DFT results

α-quartz SiO2, (Cu_i + B_Si) complex, charge +1, spin 1/2, about C1 symmetry, nucleus: Si with 4 O at 1.60 to 1.66 Å, 3.4 Å from the atom with the most spin by HSE06 => net spin on the atom (in its Voronoi cell) 0.003 electrons, net s spin on the atom (in its PAW sphere) 0.001 electrons, net p spin on the atom (in its PAW sphere) 0.001 electrons, net d spin on the atom (in its PAW sphere) 0.001 electrons
4H-SiC (space group P6_3mc), (V_C + O_C) complex, 4H polytype, charge +1, spin 1/2, on the hexagonal site of C and the quasi-cubic site of C, about Cs symmetry, nucleus: Si with 3 C at 1.87 to 1.91 Å and 1 Si at 2.62 Å, with the most spin, mean of 2 alike by DD-PBE0 on HSE06 geometries => net spin on the atom (in its Voronoi cell) 0.221 electrons
Si, Mg_Si center, charge +1, spin 3/2, about Td symmetry, nucleus: Si with 3 Si at 2.33 Å and 1 Mg at 2.59 Å, 2.59 Å from the atom with the most spin, mean of 4 alike by DD-PBE0 on HSE06 geometries => net spin on the atom (in its Voronoi cell) 0.279 electrons
monoclinic HfO2 (space group P21/c), Si on Hf's site next to interstitial N, charge 0, spin 1/2, about C1 symmetry, nucleus: Hf with 6 O at 2.03 to 2.21 Å and 1 N at 2.32 Å, 2.32 Å from the atom with the most spin by DD-PBE0 on HSE06 geometries (remark: this charge is never the stable one) => net spin on the atom (in its Voronoi cell) -0.001 electrons